First-principles data

According to SevenNet-l3i5 (machine-learned potential), palmierite-type Ba$_3$Nb$_2$O$_8$ (space group R$\bar{3}$m) (biaxially strained by -0.8% in the (0001) plane) has an energy relative to the unstrained cell of 0.617 meV/atom and a mean in-plane stress, positive in tension of -0.685 GPa.